Simulation summary

We ran rigid-ion Morse (force field) on trigonal ordered Mg<sub>0.375</sub>Zn<sub>0.625</sub>O [P3m1] (+2% equibiaxial strain in (11-20), other strain components zero) and found that its strain-induced change in total energy is 8.129 meV/atom and its mean in-plane stress (negative in compression) is 5.303 GPa.